DFT results

1. InGa4BP6 (P3m1): PET-MAD-S 1.6+D3(BJ) (machine-learned potential) lowest zone-centre optic mode frequency (negative when imaginary) 44.63 1/cm
2. YCr2Ga2C (#123): PBEsol+DMFT largest paramagnetic-state d-shell local moment at long times 0.924 Bohr magnetons, maximum equal-time d-shell moment 2.158 Bohr magnetons, QP mass enhancement 2.052
3. YGeS (#129): AM05+U mean atomic volume 20.2 A^3/atom
4. RbInO2 (R3m): r2SCAN mean atomic volume 15.6 A^3/atom
5. Cu2Ga2Se3S (#5): MS-B86bl heat of formation -0.42 eV per atom
6. PdMn7 (#225), (001) in-plane biaxial strain of -1%: r2SCAN (remark: doubtful) mean atomic volume 15.4 A^3/atom
7. Ag5Mg (#155): PET-MAD-S 1.6 (machine-learned potential) (remark: without LO-TO splitting) highest phonon wavenumber at q = 0 (without LO–TO splitting) 208 1/cm
8. CdPb2Sn2Te5 (#44), at the lattice parameters of MgPb2Sn2Te5: r2SCAN (remark: without LO-TO splitting) highest phonon wavenumber at q = 0 (without LO–TO splitting) 122 1/cm